Computed values

Mo2Si (I4/mcm)
functional: r2SCAN
density of states within about 0.4 eV of the Fermi level: 0.691 states/eV per atom

BaLa2SnO6 (P21/c), (001) surface, 17.4 Å film
functional: r2SCAN
ionization energy: 3.96 eV

ZrTiSn, (001) slab, thickness t ≈ 8 Å (ordered-cell indices)
functional: PBEsol+SOC
work function: 3.58 eV

PdAu$_4$Al (Amm2), Cd$_{Pd}$, substituted fraction x = 1/6
functional: LDA
density of states within about 0.4 eV of the Fermi level: 0.339 states/eV per atom

HgZnO2 (I-42d), (110) surface, 5.3 Å film
functional: r2SCAN
electron affinity: 4.52 eV

Ba2LaO6Ru (R-3), point defect Pb_Ru, site fraction 1/4
functional: vdW-DF2
remark: not the ground state
net spin moment of the cell: 8 μB
largest spin moment on one atom: 1.664 μB

Ta$_2$PtAl$_3$ (P6$_3$/mmc)
functional: BLYP
density of states within about 0.4 eV of the Fermi level: 0.412 states/eV per atom

RbCuO2 (#15), K at the Rb position, 1 in 8
functional: LDA
remark: doubtful: it includes the strain energy of another functional's geometry
substitution energy: -0.03 eV

In$_4$Al$_2$P$_3$As$_3$ (Pmm2), Sn$_{P}$ (site 2 of 3), substituted fraction x = 1/6
functional: r2SCAN
substitution energy: 2.19 eV

tetradymite-type Sb2SeTe2 (R-3m), Si substituting for Sb, 1 in 14
functional: LDA
remark: doubtful: it includes the strain energy of another functional's geometry
substitution energy: 0.77 eV

CsMnCl3 (Pm-3m), neutral O interstitial, 30-atom cell
functional: r²SCAN+rVV10
net spin moment of the cell: 0.000 μB
largest spin moment on one atom: 4.520 μB

GaAl$_2$BAs$_4$ (R3m), Ge$_{Ga}$, substituted fraction x = 1/4
functional: optB88-vdW
remark: doubtful: it includes the strain energy of another functional's geometry
substitution energy: 1.37 eV

Zr$_3$Te (P4/mmm), Se$_{Te}$, substituted fraction x = 1/8
functional: r²SCAN+SOC
substitution energy: -0.24 eV

OsOCl2 (Immm), sheet, 1 layer
functional: rVV10
cleavage energy: 0.36 J/m2

AgCu$_3$(100) (P4/nmm), 8.2 Å thick
functional: SG4
density of states within about 0.2 eV of the Fermi level: 0.336 states/eV per atom

Hf$_6$NO (R-3), v$_{N}^{0}$, 32-atom supercell, referenced to the pure elements
functional: HSE06
remark: doubtful: it includes the strain energy of another functional's geometry
defect formation energy: 3.73 eV

YCu3Al2 (Cmcm), neutral Y-on-Al antisite, 24-atom cell
functional: PBEsol
density of states within about 0.4 eV of the Fermi level: 0.464 states/eV per atom

MgCdZn$_2$S$_4$ (I-42m), Al$_{Zn}$, substituted fraction x = 1/8
functional: r2SCAN
substitution energy: 1.01 eV

ZrO2 (P42/nmc), Ga substituting for Zr, 1 in 8
functional: PBEsol
net spin moment of the cell: 1 μB
largest spin moment on one atom: 0.117 μB

Sb$_4$Te$_3$ (C2/m), As$_{Sb}$ (site 4 of 4), substituted fraction x = 1/24
functional: r²SCAN+D3(BJ)
remark: doubtful
lattice constant c: 28.13 Å

Ni5In2Sn (Cmmm)
functional: PET-OMat-S (machine-learned potential)
energy of mixing from Ni5In3 and Ni5Sn3 in the Cmmm structure: -6.616 meV/atom

Sr$_3$YZn$_4$ (P4/mmm), v$_{Zn}^{0}$ (5-fold site), 32-atom supercell, referenced to the pure elements
functional: HSE06
remark: doubtful: it includes the strain energy of another functional's geometry
defect formation energy: 1.18 eV

MgCoO$_3$(0001) (R-3), 18.0 Å thick
functional: r2SCAN
surface energy: 1.07 J/m2

PtNb2Te6 (C2/m)
functional: BEEF-vdW
density of states within about 0.4 eV of the Fermi level: 0.341 states/eV per atom